Simulation summary

formula, system, method, remark, effective coordination number of Ba, largest displacement of Ba from its ideal site [Å], mean bond length of Ti [Å], shortest bond of Ti [Å], effective coordination number of Ti, largest displacement of Ti from its ideal site [Å]
perovskite-phase BaTiO3 with Y occupying 2 of the Ba sites and Al occupying 2 of the Ti sites in 8 formula units, "one SQS supercell relaxed to zero stress, Cm symmetry", r2SCAN+rVV10, not checked against measurements, 11.8, 0.09, 1.951, 1.825, 5.6, 0.15